DFT results

Formula  Case  Method  Remark  Bader charge of that O [e]
interstitial O in amorphous In-Ga oxide (In:Ga = 3:1)  charge -1, with O bonded to In at 2.15 Å, In at 2.21 Å, In at 2.29 Å, In at 2.63 Å  r2SCAN meta-GGA  a learned potential made the glass  -0.99
oxygen interstitial defect in amorphous In-Ga-Zn oxide of metal composition In:Ga:Zn = 2:1:1  defect charge -1, three O–In bonds of 2.11, 2.19 and 2.24 Å  r2SCAN meta-GGA  a learned potential made the glass; a lower form of another sort isn't counted  -0.92
O at an interstitial site in amorphous In-Ga oxide (In:Ga = 1:1 at. ratio)  charge -1, with O bonded to In at 2.34 Å, In at 2.44 Å  r2SCAN meta-GGA  a learned potential made the glass  -0.81
oxygen interstitial defect in amorphous In-Ga-Zn oxide of metal composition In:Ga:Zn = 2:3:1  charge -1, with O bonded to Zn at 1.98 Å, In at 2.21 Å, In at 2.33 Å, In at 2.50 Å  r2SCAN meta-GGA  a learned potential made the glass  -1.00
O_i in amorphous InGaZnO₄ with a low mass density of 5.53 g/cm³  net charge -1, bond distances: O-Ga 1.96 Å, O-In 2.05/2.14 Å  r2SCAN meta-GGA  a learned potential made the glass; a lower form of another sort isn't counted  -1.22
oxygen interstitial defect in amorphous In-Ga-Zn oxide of metal composition In:Ga:Zn = 4:2:3  charge -1, with O bonded to Zn at 2.03 Å, In at 2.18 Å, In at 2.43 Å, In at 2.65 Å  r2SCAN meta-GGA  a learned potential made the glass  -0.97
interstitial O in amorphous In-Ga-Zn oxide (In:Ga:Zn = 2:1:3)  charge -1, with O bonded to In at 2.10 Å, In at 2.13 Å  r2SCAN meta-GGA  a learned potential made the glass  -0.84
oxygen interstitial defect in amorphous In-Ga-Zn oxide of metal composition In:Ga:Zn = 2:1:2  net charge -1, bond distances: O-Ga 2.00 Å, O-In 2.24/2.24 Å  r2SCAN meta-GGA  a learned potential made the glass  -1.06
interstitial O in amorphous In-Ga-Zn oxide (In:Ga:Zn = 1:2:1)  charge -1, with O bonded to Ga at 1.86 Å, Zn at 2.01 Å, In at 2.07 Å  r2SCAN meta-GGA  a learned potential made the glass  -1.26